First-principles data

At the DFT (LDA) level, monoclinic ZrVS₃Se (#8) (remark: doubtful: it includes the strain energy of another functional's geometry) shows a formation energy per atom of -1.17 eV per atom.

According to PET-OMat-S (machine-learned potential), rhombohedral HgPAs (#160) (remark: doubtful: it relaxed to a cell whose proportions differ from the given one's by over 8%) has a formation energy per atom of 0.04 eV per atom.